Computed values

At the HSE06-D3(BJ)//r2SCAN+rVV10 level, the etch step (*Ge)(*Si)GeF2 + HF(g) → (*Si)GeF3 + *GeH (HF breaking the Ge-Ge back bond; once the site has reacted with 1 F2) on F-covered Si$_{0.5}$Ge$_{0.5}$(100) surface (2×1, 1 F on each dimer atom) (at the Ge that starts bonded to F at 1.72, F at 1.78, Si at 2.40 and Ge at 2.43 Å, whose 2.43 Å bond breaks, 1.22 nm² cell) (remark: not checked against measurements; one random arrangement of the alloy) shows a binding energy of the reactant to the surface (negative if bound) of -0.44 eV and a ΔE$_{rxn}$ from isolated reactants to product of 0.22 eV.
At the RPBE//r2SCAN+rVV10 level, the reaction SiH4(g) + H* → SiH3* + H2(g) (exchange with a surface group; the molecule's Si atom gives one of its own H atoms to the leaving group, and takes the surface's) at a surface Si atom on (11$\bar{2}$0) face of 4H-SiC terminated by hydrogen (1.07 nm² cell) (remark: not checked against measurements) shows an initial-state adsorption energy ΔE$_{ads}$ (negative if energetically favourable) of 0.10 eV, an energy of reaction ΔE$_{r}$ (reactants and products both separated) of 0.50 eV, an energy of reaction with all products still adsorbed, relative to the isolated reactants of 0.49 eV and a desorption energy of the gas-phase product of 0.00 eV.
At the HSE06-D3(BJ)//r2SCAN+rVV10 with a CCSD(T) cluster correction level, the etch step (*N)2(*NH)Si(OCH3) + HF(g) → (*N)2SiF(OCH3)···*NH2 (HF adding across the Si-N back bond (to *NH)) on β-phase Si$_{3}$N$_{4}$ (0001) surface functionalized with NH$_{2}$ at 6.0 groups/nm² and NH at 6.0 groups/nm² (1.50 nm² cell) (remark: not checked against measurements) shows a binding energy of the reactant to the surface (negative if bound) of -0.76 eV.
At the r2SCAN+rVV10 level, the etch step (*C)2(*CH)CH + I(g) → (*C)2(*CH)C• + HI(g) (I• taking H) on diamond(100)-(2×1), with one H on each dimer atom (1.01 nm² cell) (remark: not checked against measurements; the gas has taken charge in one state, which semilocal DFT tends to put too low; without the halogen atom's spin-orbit coupling) shows an initial-state adsorption energy E$_{ads}$ (negative values indicate binding) of -0.58 eV.
According to rev-vdW-DF2//r2SCAN+rVV10, the reaction O-AlMe(OiPr)* + H2O → O-Al(OH)(OiPr)* + CH4 (co-reactant's ligand exchange; following O-H* + AlMe2(OiPr) → O-AlMe(OiPr)* + CH4; the grafted Al is bonded to two O and one OH of the surface) on hydroxylated ZrO$_{2}$(001) of the monoclinic phase, with 7.5 bridging OH groups per nm² (1.07 nm² cell) (remark: not checked against measurements) has an initial-state adsorption energy ΔE$_{ads}$ (negative if energetically favourable) of -0.90 eV, an energy of reaction ΔE$_{r}$ (reactants and products both separated) of -0.98 eV, a ΔE$_{rxn}$ (separated reactants → separated products, best site found) of -1.52 eV, an energy of reaction with all products still adsorbed, relative to the isolated reactants of -1.11 eV and a desorption energy of the gas-phase product of 0.13 eV.
According to RPBE//r2SCAN+rVV10, the reaction SnCl4(g) + H* → SnCl3* + HCl(g) (exchange with a surface group; the two bonds swap partners) at a surface Ge atom on hydrogen-passivated germanium (001) surface with 2×1 periodicity (2.56 nm² cell) (remark: not checked against measurements) has a binding energy before reaction (negative if bound) of 0.47 eV and an E$_{rxn}$ (separated products vs. separated reactants) of -0.06 eV.
According to RPBE//r2SCAN+rVV10, the etch step (*O)2SiF2 + CH3F(g) → (*O)SiF3 + *OCH3 (CH3F breaking the Si-O back bond; once the site has reacted with 1 HF) on amorphous SiO$_{2}$ with a surface F coverage of 4.1 nm⁻² (at the Si that starts bonded to F at 1.56, F at 1.57, O at 1.60 and O at 1.60 Å, whose 1.60 Å bond breaks, 1.45 nm² cell) (remark: not checked against measurements; one patch of a glass that a learned potential made; one site of one small amorphous model; the surface is metastable, as it has a lower form) has a binding energy of the reactant to the surface (negative if bound) of 0.17 eV and a ΔE$_{rxn}$ from isolated reactants to product of 0.28 eV.
At the RPBE//r2SCAN+rVV10 level, the ligand transfer F* + TiCl4 → Cl* + TiFCl3, which hands Cl to a top Ga atom (originally bonded to 6 F) on GaF3(01-12) at its sixfold site (2.01 nm² cell) (remark: not checked against measurements) shows an initial-state adsorption energy E$_{ads}$ (negative values indicate binding) of 0.22 eV, a reaction energy at infinite separation of both reactants and products of -0.08 eV, an energy of the adsorbed products relative to the separated reactants, before desorption of 0.32 eV, a product desorption energy of -0.39 eV and an energy change of reaction at infinite separation of reactants and products, using the lowest-energy form of the surface found of -0.37 eV.
According to RPBE//r2SCAN+rVV10, the reaction Ga(CH3)3(g) → Ga(CH3)2* + CH3* (dissociative adsorption; Ga(CH3)2 goes to the N atom and CH3 to the Ga atom) at two bonded surface atoms (bare Ga and bare N) on clean Al$_{0.5}$Ga$_{0.5}$N(10$\bar{1}$0) surface (1.27 nm² cell) (remark: not checked against measurements; one random arrangement of the alloy) has a binding energy before reaction (negative if bound) of -0.47 eV and an energy of reaction, from isolated reactants to product of -1.29 eV.
At the ωB97M-V//r2SCAN+rVV10 level, the ligand transfer F* + BCl3 → Cl* + BFCl2, which hands Cl to a top Al atom (originally bonded to 3 N and 3 F) on 3/4-ML F-covered AlN(0001) (ML = one F per top Al) (1.33 nm² cell) (remark: not checked against measurements; the polar slab has an unscreened field) shows an initial-state adsorption energy E$_{ads}$ (negative values indicate binding) of -2.16 eV, a reaction energy at infinite separation of both reactants and products of -0.59 eV, an energy of the adsorbed products relative to the separated reactants, before desorption of -2.40 eV and a product desorption energy of 1.80 eV.
According to RPBE//r2SCAN+rVV10, the reaction H2O → OH* + H* (dissociative adsorption) on clean Ta(110) (1.23 nm² cell) (remark: not checked against measurements) has a binding energy before reaction (negative if bound) of -0.20 eV and an energy of reaction, from isolated reactants to product of -2.40 eV.
According to HSE06-D3(BJ)//r2SCAN+rVV10, the ligand transfer F* + Htfac → tfac* + HF (tfac = trifluoroacetylacetonate), which hands tfac to a top Zn atom (originally bonded to 4 F and 1 O) on fluorinated (10$\bar{1}$0)-oriented wurtzite ZnO, fluorine areal density 11.9×10¹⁴ cm⁻² (1.34 nm² cell) (remark: not checked against measurements; the surface is metastable, as it has a lower form) has an initial-state adsorption energy E$_{ads}$ (negative values indicate binding) of -0.81 eV, a reaction energy at infinite separation of both reactants and products of -0.35 eV, an energy of the adsorbed products relative to the separated reactants, before desorption of -0.59 eV, a product desorption energy of 0.24 eV and an energy change of reaction at infinite separation of reactants and products, using the lowest-energy form of the surface found of -0.30 eV.